the study of a defect (r2SCAN, against HSE06's band edges) run on In2CaP2 (P63/mmc), point defect H_i finished: formation energy of the defect with the Fermi level at mid-gap, under growth conditions that favour it = 1.77 eV
optB86b-vdW run on CuAu7Se8O24 (P-1) finished: formation enthalpy = -0.52 eV atom⁻¹
r2SCAN run on IrScO3 (R-3) finished: bulk modulus B0 = 217 GPa
r2SCAN+rVV10 run on Sn3Sr2Ba2O10 (Cmce) finished: theoretical VBM–CBM gap = 2.35 eV
r2SCAN run on Pd20Mg3Si6 (Fm-3m), (111) facet (remark: on (111), with the saddle 0.02 eV below the gas) finished: r2SCAN activation energy for H2 dissociation from the gas phase = 0 eV
r2SCAN run on TcTaSn15Zr7O48 (P1) finished: V/N = 12.2 Å³/atom
r2SCAN run on Pd6WTi (P4/mmm) finished: net spin moment = 0.00 μB/atom
r2SCAN+rVV10 run on CuKS (Cmcm) finished: formation enthalpy = -0.82 eV atom⁻¹
SCAN run on Pa2Sr2O7 (Fd-3m) finished: density ρ = 6.88 g cm⁻³
r2SCAN run on MgTl2B4O10 (P21/c), (011) facet finished: surface energy σ = 1.10 J/m^2
r2SCAN run on YCo2P2 (I4/mmm), interstitial H (remark: in a cell of 40 atoms) finished: binding energy of a single interstitial H atom = -0.97 eV, excess volume of the cell with one added H atom over the pristine cell = 3.4 Å3
r2SCAN run on Sn4Ta3Hf6C6 (R-3m), (0001) facet finished: work function Φ = 5.05 eV
r2SCAN+U run on Zn2NiO4 (P4122) finished: bulk modulus B0 = 190 GPa
r2SCAN+rVV10 run on In2Se7 (P212121) finished: theoretical monolayer Eg,dir − Eg = 0.06 eV, IP of the freestanding monolayer = 5.24 eV, vacuum potential step across an isolated monolayer = 0.00 eV, theoretical band gap increase from bulk to freestanding monolayer = 0.05 eV, total magnetic moment per area of an isolated single layer = 0 μB per nm²
r2SCAN+U run on MgBaO2 (P3121) finished: formation enthalpy = -2.88 eV atom⁻¹
r2SCAN+rVV10 run on K3Rh9In3Sn8 (R-3m) finished: density ρ = 7.20 g cm⁻³, decomposition energy ΔEd (compound minus competing phases) = 106 meV/atom, E_coh = 4.32 eV atom⁻¹, Fermi-level density of states = 0.48 per eV per atom
r2SCAN+rVV10 run on Be2GeSiP4 (I-42m), (112) surface (remark: may be polar) finished: surface energy σ = 1.52 J/m^2
r2SCAN+U+rVV10 run on Ba6Ti4O15 (P4/nmm) finished: shear modulus G = 63 GPa, Young modulus = 160 GPa
r2SCAN run on Al2BeGeN4 (Pc) finished: formation enthalpy = -1.18 eV atom⁻¹
r2SCAN+rVV10 run on Ga4GeSiTe4 (P3m1), (01-14) facet (remark: may be polar) finished: surface energy σ = 0.70 J/m^2
r2SCAN run on VTi2AlO6 (R3) finished: bulk modulus B0 = 223 GPa
HSE06 run on Zn2CuBS4 (I-42m) finished: theoretical smallest valence-to-conduction band separation at the same k-point = 3.44 eV, density ρ = 4.07 g cm⁻³, decomposition energy ΔEd (compound minus competing phases) = 18 meV/atom
r2SCAN+U run on VRhO4 (P2/c) finished: net spin moment = 0.00 μB/atom
vdW-DF-cx run on WNb2TaSe8 (Imm2), (010) facet finished: surface energy σ = 0.23 J/m^2
r2SCAN run on Sc4O5 (I4/m), (130) facet finished: work function Φ = 2.22 eV
PBE0 run on Pa4Tl11LiF32 (P1) finished: theoretical VBM–CBM gap = 5.73 eV
r2SCAN run on Ta2O5 (Fm-3m), (210) surface finished: ionisation energy = 7.13 eV
SCAN run on Nb7Li6O14 (P63/m) finished: density ρ = 5.68 g cm⁻³, Fermi-level density of states = 0.09 per eV per atom
HSE06 run on ZnCs2O2 (I4/mmm) finished: theoretical smallest valence-to-conduction band separation at the same k-point = 3.57 eV
r2SCAN run on La3Ga5O12 (Ia-3d) finished: V/N = 12.7 Å³/atom
r2SCAN run on Cr8Se13 (P3) finished: density ρ = 5.62 g cm⁻³, decomposition energy ΔEd (compound minus competing phases) = 27 meV/atom, E_coh = 3.66 eV atom⁻¹, Fermi-level density of states = 0.30 per eV per atom
G0W0 with spin-orbit coupling run on Sc2Se2S (C2/m) finished: theoretical VBM–CBM gap = 1.96 eV